Task: estimate the r²SCAN ΔSCF on r²SCAN+rVV10 geometries result for a C atom (in C4H10Ga; bonded to 2 H, C and Ga; one of 2 alike) of reacted GaEt3 (split into C4H10Ga (on O) and C2H5 (on Si)) on dried amorphous SiO2, with strained, exposed Si and 1.4 free OH per nm² (coverage 0.69 per nm²) (remark: not checked against measurements; one small patch, and a learned potential made the glass; the surface is metastable, as it has a lower form; other products may be lower).
Answer: core-level C 1s binding-energy shift (relative to C bonded to 2 H, C and Ga in gaseous GaEt3) 0.07 eV, initial-state part of the C 1s shift (relative to C bonded to 2 H, C and Ga in gaseous GaEt3) 0.78 eV and final-state (screening) part of the C 1s shift (relative to C bonded to 2 H, C and Ga in gaseous GaEt3) -0.71 eV